First-principles data

Task: estimate the r2SCAN result for InGa2Sb2P (space group Cmc21).
Answer: average distance from Sb to its 4 nearest neighbors 2.702 Å